Computed values

r2SCAN with a full core hole gives an O atom (neighbours Ga at 1.87 Å (which has 5 O), Zn at 1.92 Å (5 O), Ga at 1.93 Å (5 O)) in low-density a-InGaZnO$_4$ (ρ = 5.53 g/cm³) (non-defective cell, melt-quench realization 2, spectrum broadened by 1 eV, photon energies calibrated using the experimental ZnO peak) (remark: such values missed their lab check; a learned potential made the glass) a rising-edge energy at 0.25 Mb in the O K-edge absorption spectrum of 532.39 eV, a normalized first moment of the O K-edge XAS spectrum over 528–548 eV of 538.73 eV, an energy position of peak 1 of 3 in the O K-edge X-ray absorption near-edge structure of 534.4 eV, a photon energy of O K-edge absorption peak 2 of 3 of 538.1 eV and an oxygen K-edge NEXAFS peak position (3rd peak out of 3) of 545.7 eV.